Within vdW-DF2, Zn substituting for Ag in K3Ag2F7 [Ccce] (1 in 4) is found to have an electronic density of states near the Fermi level (within about 0.4 eV) of 0.241 states/eV per atom.
A neutral phosphorus vacancy defect (site 1 of 2) in In₃Ga₃P₂Sb₄ [Cm, no. 8] (supercell of 36 atoms) was studied in HSEsol, where its electronic density of states near the Fermi level (within about 0.4 eV) equals 0.194 states/eV per atom.
Cu was studied in SOGGA, where its electronic density of states near the Fermi level (within about 0.4 eV) equals 0.298 states/eV per atom.
Ti substituting for Sn in A15 V3Sn [Pm-3n] (12.5% Ti) was studied in HSE06, where its electronic density of states near the Fermi level (within about 0.4 eV) equals 0.828 states/eV per atom.
Within AM05, Y₃Pd₃Zn₂Cd [Amm2, no. 38] is found to have an electronic density of states near the Fermi level (within about 0.4 eV) of 0.670 states/eV per atom.
A neutral aluminum self-interstitial in Sr₂Zn₇Al [P-4m2, no. 115] (supercell of 30 atoms) was studied in r2SCAN, where its electronic density of states near the Fermi level (within about 0.4 eV) equals 0.403 states/eV per atom.
Hf substituting for Zr in Zr [Fm-3m] (1 in 27) was studied in AM05, where its electronic density of states near the Fermi level (within about 0.4 eV) equals 1.495 states/eV per atom.
Within rVV10, a neutral silver-on-nickel antisite defect in ZrNi₄Ag [F-43m, no. 216] (supercell of 24 atoms) is found to have an electronic density of states near the Fermi level (within about 0.4 eV) of 0.749 states/eV per atom.
Within mBEEF, a neutral Pd-on-Au antisite in Mg2PdAu4Zn [P4/mmm] (32-atom cell) is found to have an electronic density of states near the Fermi level (within about 0.4 eV) of 0.304 states/eV per atom.
Within optB88-vdW, a neutral S vacancy (next to 1 Hf and 2 Ti) in HfTiS2Se2 [Pm] (24-atom cell) is found to have an electronic density of states near the Fermi level (within about 0.4 eV) of 0.425 states/eV per atom.
An oxygen-for-nitrogen substitution (next to 3 Nb and 3 V) in Hf₂NbVN₄ [P3m1, no. 156] (site fraction 1/16) was studied in optB88-vdW, where its electronic density of states near the Fermi level (within about 0.4 eV) equals 0.410 states/eV per atom.
Within MS-PBEl, Mg₂AgGa₈ [P4/mmm, no. 123] is found to have an electronic density of states near the Fermi level (within about 0.4 eV) of 0.357 states/eV per atom.
A sodium-for-titanium substitution in gamma-TiAl (site fraction 1/16) was studied in HSE06, where its electronic density of states near the Fermi level (within about 0.4 eV) equals 0.585 states/eV per atom.
A neutral boron vacancy defect (site 1 of 2) in InB₄Sb₅ [Cm, no. 8] (supercell of 30 atoms) was studied in LDA, where its electronic density of states near the Fermi level (within about 0.4 eV) equals 0.163 states/eV per atom.
Within HSE06, Ti2Si [I4/mcm] is found to have an electronic density of states near the Fermi level (within about 0.4 eV) of 0.365 states/eV per atom.
A cerium-for-titanium substitution (6-fold site) in ε-TiO (x_Ce = 16.7%) was studied in HSE06 (remark: doubtful: the average over energy may be far from the value at the Fermi level itself, and can even change the other way), where its electronic density of states near the Fermi level (within about 0.4 eV) equals 0.087 states/eV per atom.